First-principles data

Compound; Space group; System; Method; Remark; Result
CdSe; P63mc; wurtzite structure, in tension along [2-1-10], other stresses relaxed; HSE06 on r2SCAN geometries; on a coarse k-mesh that may miss the band edges; band gap (at r2SCAN's highest stress) 1.30 eV
transition state of the gas-phase silylation Pt(acac)2 + SiHCl3 → Pt(SiCl3)(acac) + Hacac; -; "singlet path, step 2 of 2; Hacac: acetylacetone (enol), acac: acetylacetonate"; ωB97X-D3(BJ); -; "H-O distance (bond that the reaction forms) 1.87 Å; H-O Mayer bond order (bond that the reaction forms) 0.06"
w-AlN; -; Li_Al–Hf_Al pair, charge +1, spin 1, about Cs symmetry, nucleus: Hf with 5 N at 1.99 to 2.82 Å, part of the defect, 4.43 Å from the atom with the most spin; hybrid DFT (HSE06); the isotropic part lacks core polarization; "principal ¹⁷⁷Hf hyperfine value (smallest in size) -0.46 MHz; principal ¹⁷⁷Hf hyperfine value (middle in size) -0.61 MHz; principal ¹⁷⁷Hf hyperfine value (largest in size) 0.94 MHz"
amorphous indium gallium oxide with an atomic In:Ga ratio of 1:5; -; "O atom (bonded to 1 In and 3 Ga; to 3 Ga without the defect; 3.33 Å from the defect) at an O vacancy (charge +2; the missing O was bonded to 3 Ga; nearest metals Ga at 1.8 Å, Ga at 2.3 Å, Ga at 2.4 Å, Ga at 2.5 Å and In at 3.5 Å)"; DFT (r2SCAN); "not checked against measurements; a learned potential made the glass; without the cell's charged background, about 0.2 eV higher per unit of positive charge; with the core hole its sign may differ"; "initial-state O 1s binding-energy shift (relative to its element's mean in the defect-free film) 0.12 eV; initial-state O 1s binding-energy shift (relative to the same atom without the defect) 0.28 eV"